* bare Pt(111) versus amorphous HfO2 with 6.7 OH per nm², initial uptake of MoO2Cl2 after the inhibitor acetylacetone (enol) (100 Pa; a layer with a one-molecule gap in each cell wherever it stays), precursor at 10 Pa: transition-state theory on r2SCAN+rVV10 (no better than guessing on published processes) (remark: this method missed its lab check on sticking probabilities; first steps on ideal surfaces, not a film's selectivity; one patch of a glass that a learned potential made; this approach missed its lab check on selectivity; uptake on HfO2 is rough; uptake on Pt(111) may be too low) log10(R_Pt(111)/R_HfO₂) for uptake at 250 °C 0.0